| Compound | Case | Theory | Remark | Result |
|---|---|---|---|---|
| SiO2 (amorphous, F coverage 4.1 nm⁻²) | etch step (*O)3SiF + CH3F(g) → (*O)2SiF2 + *OCH3 (CH3F breaking the Si-O back bond), reacting Si: initial d(Si-F) = 1.56 Å, d(Si-O) = 1.61, 1.62, 1.64 Å, 1.61 Å bond broken, 1.45 nm² supercell | r2SCAN+rVV10 | not checked against measurements; one patch of a glass that a learned potential made; one site of one small amorphous model; the surface is metastable, as it has a lower form | adsorption energy E_ads before reaction (negative = exothermic) -0.35 eV; ΔE_rxn (separated reactants → product, best site found) -1.35 eV |
| H-terminated Ge(111) with one H per top-layer Ge atom | etch step (*Ge)GeH2Cl + H(g) → *Ge• + GeH3Cl(g) (H• breaking the last Ge-Ge back bond), surface unit cell of 1.25 nm² | RPBE//r2SCAN+rVV10 | not checked against measurements | E_ads before reaction (negative = bound) 0.04 eV; reaction energy at infinite separation of both reactants and products -1.44 eV; ΔE_rxn (separated reactants → adsorbed products, before desorption) -1.30 eV; ΔE_des of the gaseous product -0.14 eV |